Computed values

Compound	Space group	Case	Functional	Remark	Result
Rb<sub>4</sub>CdZnSn<sub>2</sub>	C2/m, #12	-	r2SCAN+D3(BJ)-ATM	-	calculated largest spacing between adjacent energy levels near the Fermi level 0.456 eV; calculated E<sub>LUMO</sub> − E<sub>HOMO</sub> 0.456 eV
Cu<sub>8</sub>Al<sub>3</sub>(100)	C2/m, #12	11.9-Å-thick slab	r2SCAN+D3(BJ)	-	electron work function 4.42 eV
Cs<sub>2</sub>Au<sub>4</sub>AsP	Amm2, #38	-	DFT-LDA	doubtful: it includes the strain energy of another functional's geometry	heat of formation -0.28 eV per atom
RhSb(001)	Pnma, #62	9.5-Å-thick slab	GGA-PBEsol	-	electron work function 4.69 eV